First-principles data

Q: What does r2SCAN meta-GGA give for the (0001) surface of TaW2Mo2 (R-3m) (9.1 Å film)?
A: The average nearest-neighbor distance ⟨d_NN⟩ is 2.597 angstrom, the film thickness (nucleus to nucleus) is 7.726 angstrom and the separation of the closest pair of atoms is 2.506 angstrom.

Q: What does GGA-PBEsol give for orthorhombic Sr3CoRh2Ir3Ge6 (F222)?
A: The E_f is -0.67 eV/atom.